DFT results

CdHgZn2Se4 (space group I-4) by r2SCAN+SOC => hole eff. mass (directional harmonic avg.) 0.197 m_0, mixing enthalpy with respect to I-42d CdZnSe2 and I-42d HgZnSe2 0.276 meV per atom
MgRh2AgB (magnesium rhodium silver boride) (space group P4/mmm, no. 123) by GGA-PBEsol (remark: doubtful) => phonon-limited basal-plane resistivity at room temperature 43.20 uOhm cm, c-axis electron-phonon resistivity at room temperature 34.07 uOhm cm, λ 0.198, electronic mean free path at room temperature 16.37 nm